First-principles data

Crystal, Space group, System, Theory, Remark, Result
Li2SrNb2O7, I4/mmm, "+2% biaxial strain in the (001) plane, other dimensions held", PBE, -, elastic strain energy 11.29 meV/atom; mean in-plane stress σ∥ (positive = tensile) 6.989 GPa
Sn3PbGe4Si4, Cm, +1% uniaxial strain along [010], GFN1-xTB (tight binding), -, elastic strain energy 0.627 meV/atom; uniaxial stress (tension positive) 0.670 GPa
FeCo4 intermetallic, C2/m, "under uniaxial strain of +3% in the [100] direction, other dimensions fixed", PBEsol, doubtful, elastic strain energy 11.37 meV/atom
Mg2SnGeO6, R3, under biaxial strain of +1% in the (11-20) plane, MACE-MPA-0 (machine-learned potential), -, elastic strain energy 2.118 meV/atom; mean in-plane stress σ∥ (positive = tensile) 3.116 GPa
monoclinic Ga2O3, -, under biaxial strain of +4.5% in the (001) plane, PBEsol, -, elastic strain energy 40.65 meV/atom; mean in-plane stress σ∥ (positive = tensile) 13.92 GPa
FeCoPt intermetallic, Imm2, uniaxial strain ε = +2% along [010], CHGNet 0.3.0 (machine-learned potential), doubtful: it relaxed to a cell whose proportions differ from the given one's by over 8%, elastic strain energy 0.343 meV/atom; uniaxial stress (tension positive) 0.299 GPa
AuCuSn2 intermetallic, P-3m1, "+3% biaxial strain in (10-10), no Poisson relaxation", PET-MAD-S 1.6 (machine-learned potential), -, elastic strain energy 20.33 meV/atom; mean in-plane stress σ∥ (positive = tensile) 4.859 GPa
GeSiO4, P2_1, under biaxial strain of +0.75% in the (001) plane, PBEsol, -, elastic strain energy 0.070 meV/atom; mean in-plane stress σ∥ (positive = tensile) 0.355 GPa